At the r2SCAN level, a (11-20) film of InN (about 7 Å thick) shows a theoretical band gap of 0.75 eV.

At the PET-MAD-S 1.6 (machine-learned potential) level, HfZr5N4 (space group Pm) shows a bulk elastic modulus of 147 GPa.

According to HSE06, a (001) slab of Hg2As3I (space group C2/c, monoclinic) (16.6 Å thick film) has a workfunction of 4.36 eV.

At the r2SCAN level, Se-site As (As_Se) (next to 1 Mo and 2 W) in a sheet of ordered W0.5Mo0.5SSe (1-in-12 replacement) (remark: doubtful) shows a workfunction of 6.03 eV.

According to MACE-MPA-0 (machine-learned potential), a (110) slab of zincblende ZnO (8.0 Å thick film) has an E_surf of 0.95 J m-2.

According to PBE, the neutral O interstitial (O_i) in Si (space group I4_1/amd, tetragonal) (+1% biaxial (001) strain, 32-atom supercell, elemental reference states) has a defect formation enthalpy ΔHf of -2.51 eV.

According to PBE+D3(BJ), a nanosheet of In3Ga3Se4Te2 (space group Cm, monoclinic) (1 ML) has a hole effective mass mh* harmonically averaged over directions of 1.944 m_0.

At the r2SCAN level, Ti-site Mn (Mn_Ti) in D019 Ti3Ga (1-in-18 replacement) (remark: doubtful: the moment doesn't fit the electron count, so bands are partly filled on this k-mesh) shows a theoretical occupied-unoccupied gap of 0.000 eV.

At the PBEsol level, a (100) film of In (about 8 Å thick, with Sn for the outermost In) (remark: doubtful) shows a density of electronic states g(E) within roughly 0.2 eV on either side of the Fermi level of 0.483 states/eV per atom.

According to LDA, a (11-20) slab of MgNiO2 (space group R-3m, rhombohedral) (7.5 Å thick film) (remark: doubtful: it includes the strain energy of another functional's geometry) has an E_surf of 2.29 J m-2.

At the PBEsol level, the (110) surface of FeCo2Pt3 (space group P4/mmm) (5.6 Å film) shows an E_surf of 2.58 J m-2.

At the SevenNet-l3i5 (machine-learned potential) level, Ga-site Si (Si_Ga) in ordered In0.5Ga0.5P (space group Pmn2_1, orthorhombic) (biaxial ε∥ = -2.25% on (001), doping level 1/8) shows a substitution energy of 0.35 eV.